Simulation summary

crystal  space group  system  theory  remark  ⁸⁹Y isotropic hyperfine coupling constant [MHz]  Y-89 axial HFCC b (A∥ = a<sub>iso</sub> + 2b) [MHz]
wurtzite aluminum nitride  -  nearest-neighbor Y<sub>Al</sub>–Ti<sub>Al</sub> pair, charge -1, spin 1, about Cs symmetry, nucleus: Y with 5 N at 2.12 to 2.80 Å, part of the defect, 3.11 Å from the atom with the most spin  DD-PBE0 on HSE06 geometries  hardly checked against measurements for such a metal; the isotropic part lacks core polarization  1.32  -0.44
cubic yttrium oxide  Ia-3  nearest-neighbor Ge<sub>Y</sub>–Al<sub>Y</sub> pair, charge 0, spin 1/2, on the Y site with 6 O at a mean 2.28 Å and the Y site with 6 O at a mean 2.28 Å, about C1 symmetry, nucleus: Y with 6 O at 2.25 to 2.37 Å, 3.79 Å from the atom with the most spin  HSE06  this charge is never the stable one; the isotropic part lacks core polarization  -7.04  -0.78